Q: What does DFT (PBEsol) give for In$_2$Ga$_2$NSb$_3$ (space group R$\bar{3}$m, no. 166) (remark: doubtful)?
A: The density of states within about 0.2 eV of the Fermi energy is 0.423 states/eV per atom.

Task: estimate the HSE06 hybrid DFT result for ZrTiPd$_2$ (space group P4/mmm, no. 123).
Answer: density of states within about 0.2 eV of the Fermi energy 0.614 states/eV per atom and average band velocity magnitude at E$_F$ 5.121 10⁵ m/s